First-principles data

We ran r²SCAN on Zr₃Co₇Cu₂ [R3̄m, no. 166] and found that its field gradient Vzz (Cu) is -5.22 ×10²¹ V/m², its field gradient's asymmetry (Cu) is 0.00, its quadrupole coupling size (Cu) is 27.8 MHz and its highest NQR line (Cu) is 13.9 MHz.
We ran r²SCAN on Y₂Nb₃Ge₄ [P2₁/c, no. 14] and found that its nearest neighbours (Nb–Ge) is 2.60 Å and its nearest neighbours (Y–Ge) is 2.87 Å.
We ran r²SCAN on chursinite (Hg₃AsO₄) and found that its nearest neighbours (As–O) is 1.68 Å and its nearest neighbours (Hg–O) is 2.17 Å.
When Tl₂SiSe₃ [P1̄, no. 2] is calculated with HSE, the computed least direct gap is 2.21 eV, the computed band gap with spin-orbit coupling is 1.96 eV and the computed least direct gap with spin-orbit coupling is 2.05 eV. Experimentally, Tl2SiSe3 (phase not stated) has a band gap of 2.1 eV.
When Ca₂Fe₅B₄ [Fmmm, no. 69] is calculated with r²SCAN, the interband ε2 (0.5 eV) is 26, the interband ε2 (0.75 eV) is 26, the interband ε2 (1 eV) is 22, the interband ε2 (1.25 eV) is 23, the interband ε2 (1.5 eV) is 20 and the interband ε2 (2 eV) is 15.
When Y₇Fe₄C₉ [C2/m, no. 12] is calculated with r²SCAN, the states at the Fermi level is 0.15 per eV per atom.
We ran r²SCAN on SrPdGaGe2 [I-4m2] and found that its colour CIELAB (L*) is 78, its colour CIELAB (a*) is -1, its colour CIELAB (b*) is 2 and its colour CIELAB (C*) is 2.
When C₁₂H₁₂CuN₂O₇S [P1̄, no. 2] is calculated with r2SCAN+rVV10, the hole mass (along b) is 1.7 m_e.